Simulation summary

With DFT (PBEsol), we obtain for Ge7Si [P3m1] a unit-cell parameter a of 3.989 angstrom, a lattice parameter c of 13.08 angstrom, a volumetric mass density of 4.941 g cm⁻³, an average nearest-neighbor distance ⟨d_NN⟩ of 2.440 angstrom, a d_min(Ge–first shell) of 2.425 angstrom and a first-shell Ge bond distance (max.) of 2.475 angstrom.